Computed values

According to HSE06 hybrid DFT, Li on Ga's site next to interstitial H in wurtzite GaN [P63mc] (charge 0, spin 1/2, about Cs symmetry, nucleus: Ga with 4 N at 1.93 to 1.98 Å and 1 Li at 2.69 Å, 1.98 Å from the atom with the most spin) (remark: the isotropic part lacks core polarization) has an isotropic ⁶⁹Ga hyperfine coupling a of -94.3 MHz and an axial ⁶⁹Ga hyperfine coupling b (A∥ = a + 2b) of 2.63 MHz.
According to r2SCAN on HSE06 geometries, C on O's site next to C on O's site in β-Ga2O3 [C2/m] (charge +1, spin 1/2, on the O site with 3 Ga at a mean 1.91 Å and the O site with 3 Ga at a mean 1.91 Å, about Ci symmetry, nucleus: Ga with 3 O at 1.81 to 1.87 Å and 1 C at 1.97 Å, 1.97 Å from the atom with the most spin, mean of 2 alike) (remark: the isotropic part lacks core polarization; in a test radical the isotropic part was over 25% off the all-electron value) has an isotropic ⁶⁹Ga hyperfine coupling a of 706 MHz and an axial ⁶⁹Ga hyperfine coupling b (A∥ = a + 2b) of 35.3 MHz.